compound	system	theory	remark	result
acid hydrolysis of the Zr–O bond in the ZrO2 cluster model Zr(OH)3-OZr(OH)3 by aqueous H3O⁺	hydrolysis reaction, 3 additional explicit waters, etchant concentration 1 mol/L	ωB97M-V/C-PCM//B3LYP-D4	this method missed its lab check; the change with temperature is unreliable; the metal has fewer neighbors than in many solids, so may react far more easily than its film; the metal may hold too few waters; ωB97M-V's barriers on metals are below measured ones; forms with a further bridge, which can be much lower, were left out	decadic logarithm of the Eyring–Polanyi rate per bond in s⁻¹ at 80 °C with etchant at 1 mol dm⁻³ 4.0; decadic logarithm of the Eyring–Polanyi rate per bond in s⁻¹ at 160 °C with etchant at 1 mol dm⁻³ 5.4
monoclinic zirconia	lanthanum-for-zirconium substitution next to a silicon-for-zirconium substitution, charge 0, spin 1/2, about C1 symmetry, nucleus: O with 1 Si at 1.69 Å, 1 Zr at 2.20 Å and 1 La at 2.55 Å, 2.13 Å from the atom with the most spin	PBEsol on HSE06 geometries	a lower, rearranged state exists	isotropic hyperfine interaction with the oxygen-17 nucleus -61.4 MHz; ¹⁷O dipolar hyperfine coupling T (A∥ = a_iso + 2T) -44.5 MHz; ¹⁷O quadrupole coupling constant 5.06 MHz; ∫(ρ↑ − ρ↓) dV over the atom's Voronoi cell 0.279 electrons